Computed values

At the HSE06 level, Mn3Pd4 in C2/m (remark: not the ground state) shows a DOS near E_F (about ±0.2 eV) of 0.276 states/eV per atom, a spin polarization P close to the Fermi level of -11.05 % and a highest spin magnetic moment among all atomic sites of 4.412 Bohr magnetons. According to PBEsol+SOC, HoCoC in P42/mmc (at a pressure of 2.5 GPa) has a DOS near E_F (about ±0.2 eV) of 1.573 states/eV per atom, a highest spin magnetic moment among all atomic sites of 3.591 Bohr magnetons and a largest absolute orbital contribution to an atom's magnetic moment of 4.002 Bohr magnetons. According to revTPSS, Ag2ZnSi2 in C2/m has a DOS near E_F (about ±0.2 eV) of 0.317 states/eV per atom. At the r2SCAN level, Y2Ni3ZnGe4 in P-4m2 shows a DOS near E_F (about ±0.2 eV) of 0.350 states/eV per atom. At the PBEsol level, Sr3Zn in P4/mmm (+1% biaxial strain in the (001) plane) shows a DOS near E_F (about ±0.2 eV) of 0.924 states/eV per atom, an average electron speed at the Fermi level of 3.401 10⁵ m/s, an energy difference ΔE with respect to the unstrained lattice of 0.441 meV atom⁻¹ and an average in-plane stress (tensile positive) of 0.288 GPa. At the PBEsol level, Sc5In4Ge in P4/mmm shows a DOS near E_F (about ±0.2 eV) of 1.068 states/eV per atom. At the PBEsol level, Fe5Si in P-62m (at the lattice parameters of Ni5Si) shows a DOS near E_F (about ±0.2 eV) of 1.158 states/eV per atom, a spin polarization P close to the Fermi level of 21.07 % and a highest spin magnetic moment among all atomic sites of 0.977 Bohr magnetons. According to PBEsol, Zr3Nb2C4 in C2/m has a DOS near E_F (about ±0.2 eV) of 0.297 states/eV per atom. At the PBEsol level, Co2SbO6 in P-31m shows a DOS near E_F (about ±0.2 eV) of 0.578 states/eV per atom, a spin polarization P close to the Fermi level of -68.54 % and a highest spin magnetic moment among all atomic sites of 0.343 Bohr magnetons. According to PBEsol, Cu2HgGeSeTe3 in Cm (-1.2% biaxial strain in the (001) plane) has a DOS near E_F (about ±0.2 eV) of 0.080 states/eV per atom, an energy difference ΔE with respect to the unstrained lattice of 1.531 meV atom⁻¹ and an average in-plane stress (tensile positive) of -0.741 GPa. According to PBEsol, Mn2Pd3Al in P4mm has a DOS near E_F (about ±0.2 eV) of 0.533 states/eV per atom, a spin polarization P close to the Fermi level of -11.48 % and a highest spin magnetic moment among all atomic sites of 3.630 Bohr magnetons. At the PBEsol level, RuTi4Al5 in P4/mmm shows a DOS near E_F (about ±0.2 eV) of 0.843 states/eV per atom, an arithmetic mean of the Voigt and Reuss shear moduli of 73.90 GPa, a polycrystalline Young's modulus (Hill) of 186.0 GPa, an elastic constant C11 of 218.9 GPa, an elastic constant C12 of 68.47 GPa and an elastic constant C13 of 105.8 GPa. According to HSE06, ScP in P63/mmc has a DOS near E_F (about ±0.2 eV) of 0.072 states/eV per atom. According to WC, Cd6Si2NF in Fm-3m (at the lattice parameters of Ca6Si2NF) has a DOS near E_F (about ±0.2 eV) of 0.432 states/eV per atom. According to BEEF-vdW, Ta5Cu in P4/mmm has a DOS near E_F (about ±0.2 eV) of 1.116 states/eV per atom. According to PBEsol, FePdMn2N in P4/mmm has a DOS near E_F (about ±0.2 eV) of 1.048 states/eV per atom, a spin polarization P close to the Fermi level of -11.22 %, a highest spin magnetic moment among all atomic sites of 2.755 Bohr magnetons, a magnetocrystalline anisotropy per atom (positive favours an easy axis over an easy plane) of 0.023 meV atom⁻¹, an E_MCA/V (easy axis positive) of 0.337 MJ/m³ and an orbital moment m_orb of the most strongly magnetic element of 0.010 Bohr magnetons.